DFT results

compound	space group	case	method	remark	result
gas-phase reaction Ag(acnac) → Ag + acnac	-	acnac: 4-methylamino-3-penten-2-onato	ωB97M-V//PBE0-D3(BJ)	not checked against measurements	bond dissociation enthalpy at 298 K 226.6 kJ mol⁻¹; ΔG<sub>rxn</sub> at 298 K and 1 bar 184 kJ mol⁻¹; ΔG<sub>rxn</sub> at 500 K and 1 bar 155 kJ mol⁻¹; ΔG<sub>rxn</sub> at 700 K and 1 bar 127 kJ mol⁻¹
Ru(EtCp)(dmpd) adsorbed on Ru(0001) precovered with 7.5 NH per nm²	-	1.59 nm² cell, dmpd: 2,4-dimethylpentadienyl	optB88-vdW//rev-vdW-DF2	the same calculation in rev-vdW-DF2 missed its lab check on clean surfaces	adsorption energy E<sub>ads</sub> (negative = bound) -1.07 eV
non-crystalline Al<sub>2</sub>SiO<sub>5</sub>	-	reaction Si-O + NH3 → Si-NH2 + H-O of one molecule with one Si-O bond, at one 1.66 Å bond picked as typical, with the attacked Si bonded to 4 O, and the leaving O to 1 Si and 2 Al at angles of 106° and 116° to the bond, in the product	r2SCAN+rVV10	a learned potential made the glass; other bonds change too; the attacked bond doesn't fully break	Bader charge on the attacked Si atom 3.22 e; Bader charge on the leaving O atom -1.52 e; Bader charge of the nitrogen from the molecule -1.68 e; q<sub>Bader</sub>(transferred H) 0.67 e
Sn-doped GaAs (F-43m, 6.25% of Ga sites substituted, 1.4×10²¹ cm⁻³)	-	periodically repeated neutral dopants, lattice constants fixed at the undoped r2SCAN values, no SOC	LAK on r2SCAN geometries	the same calculation in HSE06 missed its lab check; the sampled k-points may miss some valleys	electron effective mass from the plasma frequency 0.253 m0; bare plasma energy 2.74 eV
isolated V⁰–Ba⁰ atom pair	-	lowest electronic state found, relative to the separated-atom limit	scalar-relativistic ωB97M-V	not checked against measurements	energy relative to the separated atoms at R = 0.7 Å 639.0 eV; energy relative to the separated atoms at R = 0.8 Å 402.0 eV; energy relative to the separated atoms at R = 0.9 Å 261.0 eV; energy relative to the separated atoms at R = 1 Å 167.8 eV; energy relative to the separated atoms at R = 1.1 Å 108.9 eV; energy relative to the separated atoms at R = 1.2 Å 72.60 eV
diamond cubic Si	-	S<sub>Si</sub>–V<sub>Si</sub> complex, net spin moment: 1 μB for charge +1, 0 μB for charge 0	r²SCAN	the spin is unsure; this method missed its lab check	(+/0) CTL above the VBM 0.37 eV; (+/0) CTL below the CBM 0.41 eV
2H-WSe<sub>2</sub>	-	Ta<sub>W</sub> defect, dopant-favourable growth limit, (Δμ_Ta, Δμ_W) = (-2.34, -1.37) eV with respect to the elements	r2SCAN+rVV10 with HSE06 band edges + a hydrogenic model with r2SCAN's band mass	not checked against measurements	charge-state 0 formation energy (E<sub>F</sub> at the VB maximum) 0.27 eV
SiO2 on relaxed Si0.25Ge0.75(001)	-	O atom (bonded to 2 Si at 1.61 Å with an angle of 131°; 5.0 Å into the amorphous SiO2 from the interface) in a stack	HSE06	one small model of the interface; the alloy is an ordered stand-in	IAO atomic charge of oxygen in the electronic ground state -0.93 e
trigonal Ta<sub>2</sub>N	P-31m	Cu<sub>Ta</sub> defect	r²SCAN	-	q<sub>Bader</sub>(Cu) -0.03 e; μ(Cu) 0.0 μB; relaxation volume -1.6 Å^3; closest Cu-N contact 2.27 Å; closest Cu-Ta contact 2.70 Å
low quartz (SiO<sub>2</sub>)	-	As<sub>Si</sub>–V<sub>O</sub> complex, charge state -1	r²SCAN	-	net atomic charge from Bader analysis for one Si atom 3.3 Å from the center of the defect 3.22 e; net atomic charge from Bader analysis for one O atom 3.3 Å from the center of the defect -1.62 e; ⟨q<sub>Bader</sub>⟩ over 2 O atoms at 3.4 Å from the defect centre -1.62 e; net atomic charge from Bader analysis for one O atom 3.5 Å from the center of the defect -1.62 e; net atomic charge from Bader analysis for one Si atom 3.6 Å from the center of the defect 3.22 e; net atomic charge from Bader analysis for one O atom 3.7 Å from the center of the defect -1.62 e
host In-O bond close to the interface of an amorphous HfO<sub>2</sub> film on amorphous In<sub>3</sub>GaZn<sub>2</sub>O<sub>8</sub>	-	2.3 Å into the amorphous In3GaZn2O8 from interface 1, total charge 0, reaction: among the atoms of In-O + HF, a step that breaks O-H and forms O-H	r²SCAN	one path at one site in one model; a more direct path may be much lower; not checked against measurements	energy barrier from the initial state to the transition state 1.51 eV; reverse reaction barrier 1.11 eV
SiH<sub>3</sub>SiH<sub>2</sub>SiH<sub>2</sub>* → SiH<sub>3</sub>SiH<sub>2</sub>* + SiH<sub>2</sub>* reaction on nickel-terminated δ-Ni<sub>2</sub>Si(100) (axes b < a < c)	-	-	optB88-vdW//rev-vdW-DF2	not checked against measurements; an adsorbate has partly split; a bond is so stretched that an adsorbate may be little more than its pieces	ΔE of reaction with adsorbates at infinite separation -0.20 eV
Cu in fcc Ir at the Σ = 11 symmetric tilt boundary, GB plane (113), rotation axis [1-10]	-	solute coverage of one atom per 0.86 nm²	PBEsol	only its sign in r2SCAN was checked against measurements	free-surface minus interface segregation energy per solute atom (Rice-Wang, negative = embrittling), with the most stable site on either fracture surface -0.75 eV
single Fe adatom on a free-standing pristine 1H-TaS<sub>2</sub> monolayer	-	adsorbed state, relaxed	rev-vdW-DF2	-	net atomic charge of Fe from Bader analysis 0.60 e; m<sub>Hirshfeld</sub>(Fe) 2.69 μB; net spin moment 4.66 μB; shortest Fe–S distance d<sub>min</sub> 2.15 Å; shortest Fe–Ta distance d<sub>min</sub> 2.79 Å
O-site N in amorphous In-Zn mixed oxide ([In]:[Zn] = 1:3)	-	site: O, original coordination: 4 Zn (1.96, 1.96, 2.00, 2.05 Å)	DD-PBE0	a learned potential made the glass; not checked against measurements, and a related check on crystals missed; a single hole may be bound too weakly; one site in one model	(+/0) CTL below the CBM 1.41 eV; (0/−) CTL below the CBM 1.13 eV; (+/0) CTL above the VBM 1.43 eV; (0/−) CTL above the VBM 1.71 eV
clean (111) facet of Cu	-	full inhibitor layer of 1,3-diisopropylimidazol-2-ylidene (bound by IiPr → IiPr*), 1.48 nm² periodic slab, molecular surface concentration 1.3 nm⁻²	optB88-vdW//r2SCAN+rVV10	r2SCAN+rVV10 missed its lab check on layers' densities and losses	mean per-molecule reaction energy (ΔE) -2.09 eV; reaction energy for returning the most weakly bound molecule to the layer -2.07 eV
a 6-atom Sn cluster on bare α-Al2O3(0001)	-	unreacted with the surface	PBEsol	the same calculation in r2SCAN+rVV10 missed its lab check; the flat form isn't level	energy of the heaped or upright form less the flat-lying form -0.71 eV
wz-Al<sub>0.75</sub>Sc<sub>0.25</sub>N with Si and compensating vacancies on 12.5% and 4.17% of the cation lattice sites, respectively	-	zero external stress, single Al<sub>28</sub>Sc<sub>12</sub>Si<sub>6</sub>N<sub>48</sub> SQS cell, lowest-lying free (unconstrained) switching path found, 48-f.u. cell	PBEsol	not checked against measurements	polarisation switching barrier 62.7 meV per formula unit
amorphous InGaZnO<sub>4</sub> cooled from the melt at 270 K/ps	-	Ga atom (bonded to 5 O; 3.55 Å from the defect) at an O vacancy holding two H (charge +2; as one H on metal and a hydroxyl; the missing O was bonded to 1 In, 1 Ga and 2 Zn; nearest metals Ga at 1.8 Å, In at 2.1 Å, Zn at 2.4 Å, Zn at 2.5 Å and In at 3.5 Å)	r²SCAN	not checked against measurements; a learned potential made the glass; without the cell's charged background, about 0.2 eV higher per unit of positive charge; with the core hole its sign may differ	Ga 1s binding energy shift in the initial-state approximation, relative to the Ga mean in the pristine film 0.66 eV; initial-state chemical shift of the Ga 1s XPS binding energy from the same atom's defect-free value 0.07 eV
CH<sub>3</sub>C(CH<sub>2</sub>)C(CH<sub>2</sub>)CH<sub>2</sub>* → CH<sub>3</sub>C(CH)C(CH<sub>2</sub>)CH<sub>2</sub>* + H* on the Al-terminated RuAl(100) surface	-	-	harmonic transition-state theory on r2SCAN+rVV10//rev-vdW-DF2	the same calculation in rev-vdW-DF2 missed its lab check on barriers	log10 of the forward rate constant in s⁻¹ at 200 °C 1.9; log10 of the forward rate constant in s⁻¹ at 300 °C 3.9; log10 of the forward rate constant in s⁻¹ at 400 °C 5.4; log10 of the reverse rate coefficient in s⁻¹ per surface site at 300 °C, for unit coverages of the reacting species 7.6
gas-phase dissociative electron attachment e⁻ + GaEtCl2 → GaEtCl⁻ + Cl	-	-	ωB97M-V//ωB97X-D3(BJ)	not checked against measurements	thermochemical onset at 0 K 2.47 eV
gaseous MoO(OH)2	-	name: dihydroxooxomolybdenum	ωB97X-D3(BJ)	a ground state's spin is unsure	zero-point energy 0.765 eV; ω<sub>min</sub> (harmonic) 78 cm⁻¹; highest ν<sub>harm</sub> 3939 cm⁻¹
zincblende SiC	-	vanadium at the Si position, [defect] = 1×10²⁰ cm⁻³, q = +1, ignoring scattering from mobile carriers	PBEsol (partly with r2SCAN force constants) + T-matrix and Boltzmann transport	the same calculation in r2SCAN missed its lab check on dopants that give free carriers; the defect's scattering is probably a little low; may not be converged in the phonon mesh; from a small supercell, whose images affect the defect strongly	relative decrease in lattice thermal conductivity κ<sub>L</sub> at 300 K 45 %; additional thermal resistivity at 300 K 1.7 m K/kW
amorphous In-Ga-Zn oxide (In:Ga:Zn = 3:1:2)	-	In atom (bonded to 5 O at 2.12 to 2.34 Å), defect-free, quenched sample 7	r²SCAN	such values missed their lab check, which had only other elements; a learned potential made the glass	¹¹⁵In C_Q 126 MHz; EFG asymmetry parameter η 0.78
electron-impact fragmentation of IrH(PF<sub>3</sub>) gas into the cation Ir(PF<sub>3</sub>)⁺ and the atomic anion H⁻	-	-	CCSD(T)//ωB97X-D3(BJ)	not checked against measurements; includes a large, rough spin-orbit shift	thermochemical onset at 0 K 10.51 eV
the aqueous cleavage of the Sn-N bond of Sn(OH)3-NHSn(OH)3 (a cluster model of the oxidised surface of a nitride of Sn) by F⁻	-	3 further explicit waters, etchant at 1 mol/L, a path on which the metal first binds the new group	ωB97M-V/C-PCM//B3LYP-D4	this method missed its lab check; the change with temperature is unreliable; the metal has fewer neighbors than in many solids, so may react far more easily than its film; the metal may hold too few waters; ωB97M-V's barriers on metals are below measured ones; forms with a further bridge, which can be much lower, were left out	log10(k<sub>Eyring</sub>/s⁻¹) per bond at 80 °C with 1 mol/L etchant 2.7
Al-terminated θ-CuAl2(110) with one adsorbed Cu atom per cell	-	cut with its top layer 1.35 Å above the next (Al) layer, termination variant 1, 163 Å² surface cell	r2SCAN + Boltzmann transport	this method missed its lab check on pure metals	1 - p (0 for a specular surface) 0.409; current-direction-averaged slope of film resistivity versus inverse thickness per surface, thick-film limit 5.35 μΩ cm nm; one surface's contribution to (ρ − ρ<sub>0</sub>)d in a thick film with current along [001] 4.43 μΩ cm nm; one surface's contribution to (ρ − ρ<sub>0</sub>)d in a thick film with current along [1-10] 6.29 μΩ cm nm; diffuse scattering cross section per defect 3.7 Å²; Δ(ρt) relative to the clean surface, per defect per nm² 0.48 μΩ cm nm
(0001) face of beta-Si<sub>3</sub>N<sub>4</sub> carrying 6.0 NH<sub>2</sub> sites and 6.0 NH sites per nm²	-	band of the bend of NH bonded to Hf and Si (one mode per cell) at the reacting site after the step N-H* + Hf(NEtMe)4 → N-Hf(NEtMe)3* + HNEtMe, slab model with a cell area of 1.5 nm²	rev-vdW-DF2	not checked against measurements; the product may have lower forms	IR intensity per cell from the dynamic dipole normal to the surface 120 km/mol
H<sub>2</sub>O + Br → HBr + OH reaction with all species adsorbed on Mo(321)	-	-	r2SCAN+rVV10//rev-vdW-DF2	not checked against measurements	ΔE of reaction with adsorbates at infinite separation 1.08 eV
oxidation of the SiGe model compound SiH(GeH<sub>3</sub>)<sub>2</sub>–H at the Si–H bond with HO<sub>2</sub>⁻ in aqueous solution	-	extra explicit H2O: 3, etchant: 1 mol/L, reaction type: multistep oxidation	ωB97M-V/SMD//B3LYP-D4	this method missed its lab check	electronic energy of the pre-reaction complex with respect to the separated reactants -24.8 kJ mol⁻¹; electronic energy of the first transition state (Si-O bond formation) relative to the separated reactants -26.0 kJ mol⁻¹; E<sub>el</sub>(adduct intermediate) − E<sub>el</sub>(separated reactants) -38.3 kJ mol⁻¹; electronic energy of the second transition state relative to the separated reactants (H-O forms, Si-H breaks, O-O breaks and H transfer) 34.8 kJ/mol; E<sub>elec</sub>(PC) rel. to isolated reactants -470.2 kJ mol⁻¹
tetragonal W<sub>2</sub>N	I4<sub>1</sub>/amd	Al<sub>N</sub> defect	RPBE on r2SCAN geometries	not checked against measurements; the host's order may not be its lowest	solution energy of Al relative to bulk Al and N<sub>2</sub> 5.27 eV
amorphous In-Ga-Zn oxide (In:Ga:Zn = 1:1:4)	-	O atom (bonded to 1 Ga and 2 Zn; 3.33 Å from the defect) at interstitial H (charge -1; as H on metal; nearest metals In at 1.8 Å, Ga at 2.4 Å, Zn at 2.6 Å, Zn at 2.7 Å and Ga at 3.3 Å)	HSE06 on r2SCAN geometries	such values missed their lab check; a learned potential made the glass; usually not the lowest form at this charge	¹⁷O quadrupolar coupling constant C_Q 5.60 MHz